With optPBE-vdW, we obtain for a neutral aluminum-on-niobium antisite defect (Al_Nb) (site 2 of 5) in orthorhombic Al3Nb12Sn (Pmmm) (simulation box of 32 atoms) a density of states within about 0.4 eV of the Fermi level of 1.051 states/eV per atom. With r²SCAN, we obtain for a (110)-oriented orthorhombic CaPd2Sb surface (Pnma) (7.8 Å slab) a work function of 4.16 eV. With HSE, we obtain for a (11-20)-oriented rhombohedral Al4Co2PtRu surface (R-3m) (4.1 Å slab) a density of states within about 0.2 eV of the Fermi level of 0.356 states/eV per atom, a spin polarisation near the Fermi level of 3.26 % and a largest spin moment on one atom of 1.825 μB. With mBEEF, we obtain for a silver substitutional on cadmium (Ag_Cd) in tetragonal As4Cd2SiSn (I-42m) (1-in-8 replacement) a density of states within about 0.4 eV of the Fermi level of 0.192 states/eV per atom.